Computed values

* RbNa$_2$BaH$_5$ (#5), element: H, temperature: 600, vacancies: 2: PET-MAD, by classical dynamics log₁₀ D*(H) (value or upper bound, 600 K, 2% H vacancies, uMLIP MD) -5.35 cm²/s, base-10 logarithm of the hydrogen ion conductivity (or its upper limit) at 600 K with 2% vacancies on the hydrogen sublattice from molecular dynamics using a universal machine-learning potential -0.16 S/cm
* KNi2As2 (I4/mmm), (001) surface, no spin: DFT-r2SCAN surface energy 0.39 J m-2
* ordered W$_{0.25}$Mo$_{1.75}$N$_3$ (11$\bar{3}$) (#8): DFT-r2SCAN surface energy 2.46 J m-2
* ThCoSn (#62): DFT-PBEsol calculated density 11.00 g/cc, electronic density of states at the Fermi level N(E$_F$) 1.02 per eV per atom
* RaPd$_2$P$_2$ (#129): DFT-r2SCAN magnetic moment 0.00 Bohr magnetons per atom
* MgPtAs (100) (#216): DFT-r2SCAN surface energy 1.12 J m-2
* YTc$_2$ (10$\bar{1}$0) (#194): DFT-PBE electron work function 3.14 eV
* La$_3$CuHfS$_7$ (#173): DFT-r2SCAN enthalpy of formation -1.96 eV atom⁻¹
* Ti7N8 (Cmmm), interstitial He: DFT-r2SCAN binding energy for single-He insertion -1.08 eV, ΔV$_{rel}$(He_i) 2.0 Å³, change in total magnetic moment of the cell on adding one He atom 0.00 Bohr magnetons
* ZnTe:P (N_P = 10^19.38 cm⁻³, T$_{growth}$ = 1000 °C, anion share = 0.2): HSE (33% exact exchange) defect and phase energies in mass action supersaturation Δμ -0.163 eV
* solid solution of 15 mol% GaP in InP, Be-doped at a level of 10^18.3 cm⁻³, grown under hydrogen (10^−1 bar, 720 °C, anion share 0.75) and thermally annealed at 550 °C: VASP (PBEsol) log10 of the hole concentration in cm⁻³ 18.21, acceptor ionization energy E$_A$ 0.0340 eV, log10 of the compensating charge concentration in cm⁻³ 14.6, supersaturation Δμ 0.135 eV
* NaNi$_3$O$_6$ (#12): r2SCAN+U energy relative to competing phases 12 meV atom⁻¹